Simulation summary

Within r²SCAN+rVV10, a Hf atom (in C8H25HfN4; bonded to 4 N, and to O and N of the surface) of reacted Hf(NMe2)4 (turned into C8H25HfN4 (with H from the slab, on N and O)) on aminated monoclinic HfO2(001), with 3.8 bridging NH2 and 3.8 bridging OH per nm² (coverage 0.95 per nm²) (remark: the surface is metastable, as it has a lower form; other products may be lower) is found to have a length of the shortest hafnium–nitrogen bond of 2.08 angstrom, a maximum bond distance r_max(Hf–N) of 2.43 angstrom, a length of the Hf-O bond to the substrate of 2.27 angstrom, a length of the Hf-N bond to the substrate of 2.29 angstrom and a height above the topmost non-hydrogen atom of the adsorbate-free surface of 1.9 angstrom.